Calculated properties

Q: What does r²SCAN+rVV10 give for the reaction WF5* → WF4* + F* (further dissociation; following WF6 → WF5* + F*; the grafted W is bonded to three N of the surface) on clean β-Si₃N₄(0001) (cell cross-section 1.50 nm² parallel to the surface) (remark: the starting surface has a lower form)?
A: The zero-point correction to the activation barrier is -0.02 eV and the zero-point correction to the reaction energy is 0.00 eV.

Task: estimate the r²SCAN+rVV10 result for the reaction H2(g) + F* → H* + HF(g) (exchange with a surface group; the two bonds swap partners) at a surface Ge atom on Ge(001)-(2×1)-F surface (cell cross-section 2.56 nm² parallel to the surface).
Answer: zero-point correction to the activation barrier (from the adsorbed state) 0.00 eV, zero-point correction to the transition-state energy (relative to the separated reactants) 0.08 eV, zero-point correction to the adsorption energy before reaction 0.08 eV and zero-point correction to the reaction energy (from the separated reactants to the separated products) 0.12 eV

Q: What does r²SCAN+rVV10 give for the reaction O-AlMe(OH)* + H2O → O-Al(OH)2* + CH4 (co-reactant's ligand exchange; following O-H* + AlMe3 → O-AlMe2* + CH4 and then O-AlMe2* + H2O → O-AlMe(OH)* + CH4; the grafted Al is bonded to one O and one OH of the surface) on α-cristobalite SiO₂(101) with a single-silanol density of 4.9 nm⁻² (calculated in a cell of 1.63 square nanometers)?
A: The zero-point correction to the activation barrier (from the adsorbed state) is -0.15 eV, the zero-point correction to the transition-state energy (relative to the separated reactants) is -0.02 eV and the zero-point correction to the reaction energy (from the separated reactants to the separated products) is 0.04 eV.

Task: estimate the r²SCAN+rVV10 result for the reaction O-H* + InMe3 → O-InMe2* + CH4 (first ligand exchange) on amorphous HfO₂ surface with 6.7 OH groups per square nanometer (calculated in a cell of 1.19 square nanometers) (remark: one patch of a glass that a learned potential made).
Answer: zero-point correction to the activation barrier (from the adsorbed state) -0.11 eV, zero-point correction to the transition-state energy (relative to the separated reactants) -0.07 eV, zero-point correction to the adsorption energy before reaction 0.04 eV and zero-point correction to the reaction energy (from the separated reactants to the separated products) 0.02 eV